First-principles data

At the r²SCAN on HSE06 geometries level, F on O's site next to a vacancy of Si in alpha-quartz SiO2 (P3221) (charge -2, spin 1/2, about C1 symmetry, nucleus: O with 2 Si at 1.61 to 1.65 Å, 2.64 Å from the atom with the most spin) (remark: HSE06, which gave the structure, may spread the hole too far) shows a C_Q(¹⁷O) of -5.41 MHz and a net unpaired spin inside the atomic Voronoi polyhedron of 0.016 electrons.
According to r²SCAN on HSE06 geometries, Ti on Hf's site next to a vacancy of O in monoclinic HfO2 (P21/c) (charge 0, spin 1, on the O site with 3 Hf at a mean 2.08 Å, about C1 symmetry, nucleus: O with 4 Hf at 2.10 to 2.30 Å, 6.01 Å from the atom with the most spin) has a C_Q(¹⁷O) of -1.02 MHz and a net unpaired spin inside the atomic Voronoi polyhedron of 0.009 electrons.